- La4SI5 in C2/m, monoclinic: r2SCAN+rVV10 resistivity–mean free path product along the worst axis 553 ×10⁻¹⁶ Ω m²
- GaAu2Ca2 in C2/m, monoclinic: r²SCAN resistivity–mean free path product along the worst axis 29.3 ×10⁻¹⁶ Ω m²
- CoZr4Si in P4/mcc, tetragonal: r²SCAN resistivity–mean free path product along the worst axis 23.7 ×10⁻¹⁶ Ω m², spin polarisation of the current -5 %
- Rh4Mg2Si3 in Cmce, orthorhombic: r²SCAN resistivity–mean free path product along the worst axis 26.9 ×10⁻¹⁶ Ω m²
- Sc4Ni2PdAg in R-3m: r²SCAN resistivity–mean free path product along the worst axis 11.0 ×10⁻¹⁶ Ω m²
- Co2NiTe4 in C2/m, monoclinic: r²SCAN resistivity–mean free path product along the worst axis 44.7 ×10⁻¹⁶ Ω m²
- Ti5FeRh6 in Immm: r²SCAN resistivity–mean free path product along the worst axis 28.4 ×10⁻¹⁶ Ω m², spin polarisation of the current 16 %
- Sn2In3CoLa3 in P-62m, hexagonal: r²SCAN resistivity–mean free path product along the worst axis 48.7 ×10⁻¹⁶ Ω m²
- NbTi4N5 in C2/m, monoclinic: r²SCAN resistivity–mean free path product along the worst axis 8.79 ×10⁻¹⁶ Ω m²
- Zr5Bi in P-62m: r²SCAN resistivity–mean free path product along the worst axis 19.2 ×10⁻¹⁶ Ω m², spin polarisation of the current 6 %
- Er5S7 in C2/m: r²SCAN resistivity–mean free path product along the worst axis 293 ×10⁻¹⁶ Ω m²
- La2Ni5Ga4 in Fmmm: r²SCAN resistivity–mean free path product along the worst axis 21.0 ×10⁻¹⁶ Ω m², spin polarisation of the current 8 %
- AlCuSm in P-62m, hexagonal: r²SCAN resistivity–mean free path product along the worst axis 24.7 ×10⁻¹⁶ Ω m²
- OsTc in P-6m2, hexagonal: r²SCAN resistivity–mean free path product along the worst axis 6.19 ×10⁻¹⁶ Ω m²
- Ru4VTi5 in P4/mmm, tetragonal: r²SCAN resistivity–mean free path product along the worst axis 29.9 ×10⁻¹⁶ Ω m²
- Ag3Pt in C2/m, monoclinic: r²SCAN resistivity–mean free path product along the worst axis 13.2 ×10⁻¹⁶ Ω m²
- AlGa2MgSr in I-4m2, tetragonal: r²SCAN resistivity–mean free path product along the worst axis 37.1 ×10⁻¹⁶ Ω m²
- Mn4Ta5P4 in I4/m, tetragonal: r²SCAN resistivity–mean free path product along the worst axis 30.7 ×10⁻¹⁶ Ω m²
- Zn2Cu2Ca3Si4 in Immm, orthorhombic: r²SCAN resistivity–mean free path product along the worst axis 41.0 ×10⁻¹⁶ Ω m²
- SnGaCa in P3m1, trigonal: r²SCAN resistivity–mean free path product along the worst axis 26.2 ×10⁻¹⁶ Ω m²
- Ba2Ag4AuGa3 in P-4m2: r²SCAN resistivity–mean free path product along the worst axis 31.4 ×10⁻¹⁶ Ω m²
- Sc8C5 in C2/m, monoclinic: r²SCAN resistivity–mean free path product along the worst axis 90.0 ×10⁻¹⁶ Ω m²
- PdNi3TiZrHfAs4 in Pm, monoclinic: r²SCAN resistivity–mean free path product along the worst axis 235 ×10⁻¹⁶ Ω m²
- FeLu6Sb2 in P-62m, hexagonal: r²SCAN resistivity–mean free path product along the worst axis 38.0 ×10⁻¹⁶ Ω m², spin polarisation of the current 32 %
- Mo2SrSi2C in P4/mmm, tetragonal: r²SCAN resistivity–mean free path product along the worst axis 45.1 ×10⁻¹⁶ Ω m²
- Mn2Co2Ir2AlSi in P-4m2: r²SCAN resistivity–mean free path product along the worst axis 20.4 ×10⁻¹⁶ Ω m², spin polarisation of the current 89 %
- In2Zn4Y3 in C2/m, monoclinic: r²SCAN resistivity–mean free path product along the worst axis 22.3 ×10⁻¹⁶ Ω m², spin polarisation of the current -3 %
- Zn8HfSc2 in C2/m, monoclinic: r²SCAN resistivity–mean free path product along the worst axis 23.0 ×10⁻¹⁶ Ω m²
- AlCo2Mg in P4/mmm, tetragonal: r²SCAN resistivity–mean free path product along the worst axis 19.5 ×10⁻¹⁶ Ω m²
- W2Nb3Ta8 in P-1, triclinic: r²SCAN resistivity–mean free path product along the worst axis 8.98 ×10⁻¹⁶ Ω m²
- CuNi5Ti4 in P4/mmm, tetragonal: r²SCAN resistivity–mean free path product along the worst axis 30.7 ×10⁻¹⁶ Ω m²
- Rh3MnCa2As4 in P-4m2, tetragonal: r²SCAN resistivity–mean free path product along the worst axis 45.4 ×10⁻¹⁶ Ω m²